Simulation summary

crystal  space group  functional  V/N [Å³/atom]
Hf<sub>2</sub>Re<sub>3</sub>Pt  P6<sub>3</sub>/mmc, No. 194  r²SCAN  17.1
PtSnTe  P2<sub>1</sub>3, No. 198  GGA-PBE  23.9
NaAg<sub>2</sub>F<sub>4</sub>  I4/mmm, No. 139  r²SCAN  14.2
Mo<sub>2</sub>MnB<sub>2</sub>  P4/mbm, No. 127  GGA-PBE  10.6